DFT results

Zn4SiGe3N8 [P1, triclinic], +1.2% uniaxial strain along [010]; r2SCAN; hole mass (harmonic mean over directions): 1.242 m_e; energy relative to the unstrained cell: 1.037 meV/atom; uniaxial stress, positive in tension: 2.389 GPa
hafnium silicate [Cmmm, orthorhombic]; PBEsol; hole mass (harmonic mean over directions): 1.647 m_e
CdZnSi4O10 [Amm2, orthorhombic]; r2SCAN (remark: doubtful); hole mass (harmonic mean over directions): 5.288 m_e
zirconium titanate [I-4m2, tetragonal]; LDA; hole mass (harmonic mean over directions): 2.546 m_e
CsNa2CuS2 [P4mm, tetragonal]; PBEsol; hole mass (harmonic mean over directions): 1.075 m_e
HfSnO4 [P4/mmm, tetragonal]; GLLB-SC; hole mass (harmonic mean over directions): 1.018 m_e
HfZr2Ge2O10 [R-3m, rhombohedral]; PBE; hole mass (harmonic mean over directions): 1.065 m_e
GaN5O14 [I-4, tetragonal], +3% biaxial strain in the (001) plane; rev-vdW-DF2 (remark: doubtful); hole mass (harmonic mean over directions): 8.861 m_e